{"formula": "bare Ge(111), with adatoms and rest atoms (2×2)", "case": "etch step COF2(g) → COF (on 1 Ge) + F (on 1 Ge) (COF2 breaking its C-F bond), 1.66 nm² cell", "xc": "rev-vdW-DF2//r2SCAN+rVV10", "remark": "not checked against measurements; other bonds change too", "reaction barrier with an intermediate as the reference [eV]": 0.45, "relative TS energy (separated reactants = 0) [eV]": -0.02, "activation energy of the reverse reaction [eV]": 1.31, "Ea,overall (largest value of later-state energy minus earlier-state energy) [eV]": 0.45}
{"formula": "SiO2(0001) (α-quartz, bare, siloxane termination)", "case": "reaction WF6 → WF5* + F* (dissociative adsorption), periodic cell with a 1.44 nm² cross section", "xc": "HSE06-D3(BJ)//r2SCAN+rVV10 with a ωB97M-V cluster correction", "remark": "r2SCAN+rVV10 missed its lab check on barriers; may be largely strain", "barrier height ΔE‡ referenced to the adsorbed reactant state [eV]": 2.64, "relative energy of the TS (separated reactants = 0) [eV]": 2.31, "overall kinetic barrier (largest E_later − E_earlier over all pairs of states) [eV]": 2.64}
{"formula": "F/Si(110) at a coverage of one F on every top-layer Si atom", "case": "etch step (*Si)(*SiF)SiF2 + F2(g) → (*Si)SiF3 + *SiF2 (F2 breaking the Si-Si chain bond; once the site has reacted with 1 F2), periodic slab with a lateral area of 1.25 nm²", "xc": "rev-vdW-DF2//r2SCAN+rVV10", "remark": "r2SCAN+rVV10 missed its lab check on barriers; a lower path may exist; for an etchant aimed at that atom, though a free one may go elsewhere", "ΔE‡ relative to the adsorbed reactants [eV]": 0.01, "relative TS energy (separated reactants = 0) [eV]": -0.11, "Ea,overall (largest value of later-state energy minus earlier-state energy) [eV]": 0.01}
{"formula": "β-Si3N4(0001) with 6.0 NH2 and 6.0 NH per nm²", "case": "etch step (*N)2(*NH)SiF + HCl(g) + NH3(g) → (*N)2SiClF···*NH2 + NH3(g) (HCl adding across the Si-N back bond (to *NH), with NH3 as the proton's relay), 1.50 nm² cell", "xc": "HSE06-D3(BJ)//r2SCAN+rVV10 with a CCSD(T) cluster correction", "remark": "r2SCAN+rVV10 missed its lab check on barriers; a higher saddle may lie on the way; a proton is already shared or passed in the adsorbed state; the saddle covers only a later part of the step", "ΔE‡ relative to the adsorbed reactants [eV]": 3.04}